First-principles data

PBE predicts that HfZrTiO₆ (space group P3m1, trigonal) has a ΔEf of -3.20 eV per atom.
MACE-MPA-0 (machine-learned potential) gives GeTi2C2Sn (space group P3m1) a ΔEf of 0.13 eV per atom.
PET-OMat-S (machine-learned potential) gives W₂Se₃Te (space group P3m1, trigonal) (remark: doubtful: it includes the strain energy of another functional's geometry) a ΔEf of -0.38 eV per atom.
PET-OMAD-S (machine-learned potential) predicts that Ta₅C₆ (space group P6₃/mcm, hexagonal) has a ΔEf of -0.22 eV per atom.
PBE gives sodium cuprate(III) (NaCuO₂) (space group P4/mmm, tetragonal) a ΔEf of -0.74 eV per atom.
WC predicts that BaPbRu₂O₆ (space group Imm2, orthorhombic) (remark: doubtful: it includes the strain energy of another functional's geometry) has a ΔEf of -1.41 eV per atom.
rev-vdW-DF2 gives Hg₂CrO₄ (space group C2/c, monoclinic) a ΔEf of -1.23 eV per atom.
PBE predicts that Ti₃Ru₂Al₃ (space group Pmm2, orthorhombic) has a ΔEf of -0.48 eV per atom.
PBE predicts that Mn₂NiCuSb₂ (space group R3m, rhombohedral) has a ΔEf of -0.06 eV per atom.
PBEsol predicts that Ag₂AsO₃F (space group C2/c, monoclinic) has a ΔEf of -0.88 eV per atom.
SevenNet-l3i5 (machine-learned potential) predicts that Ag₃Au₅ (space group I4/mmm, tetragonal) has a ΔEf of -0.05 eV per atom.
PBE+D3 predicts that gamma-Ge3N4 (space group Fd-3m) (remark: doubtful: it includes the strain energy of another functional's geometry) has a ΔEf of -0.01 eV per atom. As measured, Ge3N4 (phase not stated) has a formation enthalpy of -15.7 kcal/mol (298 K).
PET-OMat-S (machine-learned potential) predicts that Hg₅Se₂Te₃ (space group R3m, rhombohedral) has a ΔEf of -0.16 eV per atom.
r²SCAN+rVV10 predicts that Mo3ReS8 (space group Pmm2) has a ΔEf of -0.90 eV per atom.
PET-MAD-S 1.6 (machine-learned potential) predicts that AgY₂Zn₈In (space group Pmmm, orthorhombic) has a ΔEf of -0.34 eV per atom.
PET-OMAD-S (machine-learned potential) predicts that ZrTi₂Nb₂N₅ (space group R3m, rhombohedral) has a ΔEf of -1.63 eV per atom.
PBE predicts that Lu₂YAl₃O₉ (space group Cmmm, orthorhombic) has a ΔEf of -3.16 eV per atom.
PBE gives HfCo6Si2Ge4 (space group P-6m2) (remark: doubtful: it includes the strain energy of another functional's geometry) a ΔEf of -0.32 eV per atom.
MACE-MPA-0 (machine-learned potential) predicts that Ge2AlTaO6 (space group P4/mmm) has a ΔEf of -2.11 eV per atom.
SevenNet-0 (machine-learned potential) predicts that W2Mo2S7Se (space group Pm) (remark: doubtful: it includes the strain energy of another functional's geometry) has a ΔEf of -0.85 eV per atom.
PBE predicts that Ta₃AlC₂ MAX phase has a ΔEf of -0.62 eV per atom.
PBEsol gives Ti2Si3C3Sn2 (space group P3m1) a ΔEf of 0.31 eV per atom.
LDA gives SnGe2Se3 (space group I4/mmm) a ΔEf of -0.25 eV per atom.
PBEsol gives HfNb₄N₅ (space group Immm, orthorhombic) a ΔEf of -1.39 eV per atom.
AM05 gives AuGaSeTe (space group R3m, rhombohedral) a ΔEf of -0.11 eV per atom.
PBE+U predicts that V2SO6 (space group P42/mnm) has a ΔEf of -1.80 eV per atom.
PBE predicts that Ca2HfZrO6 (space group Fm-3m) has a ΔEf of -3.14 eV per atom.
rev-vdW-DF2 gives SnGe₃S₄ (space group Pm, monoclinic) a ΔEf of -0.44 eV per atom.
PBE predicts that lead zirconate titanate 50/50 (Pb₂ZrTiO₆) (space group Imm2, orthorhombic) has a ΔEf of -2.37 eV per atom.
LDA predicts that gallium monosulfide (GaS) (space group R-3m, rhombohedral) has a ΔEf of -0.72 eV per atom. As measured, GaS (P63/mmc) has a formation enthalpy of -194.1 kJ/mol (298 K).
PBEsol gives Re₂CoGa (space group Fm-3m, cubic) a ΔEf of 0.26 eV per atom.
r²SCAN+rVV10 predicts that BiMnS3 (space group C2/m) (remark: doubtful: it includes the strain energy of another functional's geometry) has a ΔEf of -0.55 eV per atom.